- amorphous SiO₂ with a methylated surface, used as a model of SiOCH, having 2.8 Si-CH₃ and 1.4 OH per square nanometer, reaction Co(CO)3(NO) → Co(CO)2(NO)* + CO at a full inhibitor layer of (dimethylamino)trimethylsilane (bound by SiMe3(NMe2) + H* → SiC3H9* + C2H7N; 0.7 per nm²), slab cell with a surface area of 1.45 nm²: ωB97M-V//r2SCAN+rVV10 (remark: not checked against measurements; its electronic state is in doubt; one patch of a glass that a learned potential made; the slab may have a lower form) reaction energy (from the separated reactants to the adsorbed products) 0.42 eV, reaction energy (from the separated reactants to the separated products) 0.60 eV
- Mo native oxide, modeled as a-MoO₃ with 4.1 OH/nm², reaction Ru(tmm)(CO)3 → Ru(tmm)(CO)2* + CO (Ru(tmm)(CO)3 = tricarbonyl(trimethylenemethane)ruthenium) at a full inhibitor layer of butylphosphonic acid (bound by BuPO3H2 + OH* → PC4H10O3* + H2O; 3.4 per nm²), slab cell with a surface area of 1.46 nm²: optB88-vdW//r2SCAN+rVV10 (remark: not checked against measurements; a structure isn't fully relaxed; one patch of a glass that a learned potential made) reaction energy (from the separated reactants to the separated products) 1.17 eV